r2SCAN predicts that Au$_3$BiTe$_4$ (C2/m, monoclinic) has a volume of 27.7 Å³/atom.
HSE06+D3(BJ) predicts that IrSnSe4 (P2/m) has a volume of 20.7 Å³/atom.